Calculated properties

ordered Mg<sub>0.5</sub>Zn<sub>0.5</sub>Se (space group P-4m2, tetragonal), Rh<sub>Mg</sub> defect, alloy with ordered site occupancies
functional: HSE06
closest rhodium–selenium distance, charge state -1: 2.50 Å
off-center distance of the Rh dopant, charge state -1: 0.28 Å